Task: estimate the r2SCAN meta-GGA result for the H-decorated V_O near the interface between HfO₂ and GaN(0001) (0.8 Å into the amorphous HfO2 from interface 1, the Ga face, (0001), of GaN against HfO2) (remark: one site in one model; includes a wider rearrangement of the stack; a lower structure may be missing; the passivant doesn't stay bonded at the defect; not checked against measurements).
Answer: Eb (>0 bound) vs. interstitial H at 4.6 Å in a-HfO₂, EF = E_VBM(GaN) -0.52 eV